At the vdW-DF-cx level, Zn-site In (In_Zn) in tetragonal La2Rh3ZnP4 (P-4m2, No. 115) (1 in 4) (remark: doubtful: it includes the strain energy of another functional's geometry) shows a substitution energy of 0.76 eV.